Calculated properties

When a Ga atom (bonded to 4 O; 3.57 Å from the defect) at an O vacancy holding two H (charge 0; as two H on metals; the missing O was bonded to 1 In, 1 Ga and 1 Zn; nearest metals Ga at 1.7 Å, Zn at 1.8 Å, In at 2.7 Å, Zn at 2.8 Å and In at 3.5 Å) in amorphous InGaZnO4 of low density (5.24 g/cm³) is calculated with LAK on r2SCAN geometries (remark: such values missed their lab check; a learned potential made the glass), the ⁷¹Ga C_Q is 10.5 MHz.